Simulation summary

Formula  System  Theory  Remark  Result
non-crystalline In-Zn oxide of metal composition In:Zn = 1:3  O atom (bonded to 1 In and 4 Zn; 3.29 Å from the defect) at an O vacancy holding one H (charge +1; as H on metal; the missing O was bonded to 1 In and 3 Zn; nearest metals Zn at 1.9 Å, In at 2.1 Å, Zn at 2.3 Å, Zn at 2.8 Å and Zn at 3.2 Å)  DFT-r2SCAN  such values missed their lab check; a learned potential made the glass  quadrupole coupling C_Q of ¹⁷O 1.92 MHz; field-gradient asymmetry η 0.24
InGaZnO$_4$ in the amorphous phase  O atom (bonded to 1 In and 3 Zn; 3.28 Å from the defect) at an O vacancy holding one H (charge +1; as H on metal; the missing O was bonded to 3 In and 1 Zn; nearest metals Zn at 1.8 Å, In at 2.1 Å, In at 2.4 Å, In at 2.5 Å and Ga at 3.6 Å)  HSE06 on r2SCAN geometries  such values missed their lab check; a learned potential made the glass  quadrupole coupling C_Q of ¹⁷O 3.40 MHz